DFT results

an isolated slab with 6 metal-atom layers built from bulk P21/c ZrO$_{2}$ in the (001) orientation (pristine surfaces, ε$_{biaxial}$ = +3%) was studied in r2SCAN+rVV10 (remark: not checked against measurements), where its mean bond length in cation layer 1 (counted from the surface, mean of both faces) equals 2.066 Å, its mean bond length in cation layer 2 (counted from the surface, mean of both faces) equals 2.125 Å and its mean bond length in cation layer 3 (counted from the surface, mean of both faces) equals 2.147 Å.
Within LAK on r2SCAN geometries, an In atom (bonded to 6 O at 2.11 to 2.38 Å) in amorphous In-Ga-Zn-O (In:Ga:Zn = 2:1:2) (defect-free, melt-quenched sample 2) (remark: such values missed their lab check, which had only other elements; a learned potential made the glass) is found to have a quadrupole coupling C_Q of ¹¹⁵In of 144 MHz.
Within r²SCAN, a Si dangling bond (backed by three C) with added NH2 near the interface of SiO2 on the polar faces of 4H-SiC (at a depth of 0.8 Å in 4H-SiC, measured from interface 1 between its Si face (0001) and SiO$_{2}$) (remark: one site in one model; the site was built around H, so may be tight; a lower structure may be missing; the passivant also bonds to other atoms; not checked against measurements) is found to have a binding energy (positive if bound) relative to a free NH2 radical (charge 0 before and after) of 3.49 eV, a binding energy (positive if bound) relative to a free NH2 radical (Fermi level at the VBM of 4H-SiC) of 2.23 eV, a binding energy (positive if bound) relative to a free NH2 radical (Fermi level at mid-gap of 4H-SiC) of 3.49 eV and a binding energy (positive if bound) relative to a free NH2 radical (Fermi level at the CBM of 4H-SiC) of 3.49 eV.
Within transition-state theory on r2SCAN+rVV10, the reaction Ru(tmm)(CO)3 → Ru(tmm)(CO)2* + CO (Ru(tmm)(CO)3 = tricarbonyl(trimethylenemethane)ruthenium) at a full inhibitor layer of acetic acid (bound by AcOH + OH* → C2H3O2* + H2O; 3.4 per nm²), less one molecule per cell, on amorphous WO3 with 4.1 OH per nm² (a model of tungsten's native oxide) (1.46 nm² cell, gas at 10 Pa) (remark: not checked against measurements; from a constrained structure, not a true saddle; one patch of a glass that a learned potential made; with estimated vibrations) is found to have a log10 of the prefactor of the reaction from the adsorbed state in s⁻¹ (250 °C) of 13.0 and a log10 of the rate constant of the reaction from the adsorbed state in s⁻¹ (250 °C) of -3.8.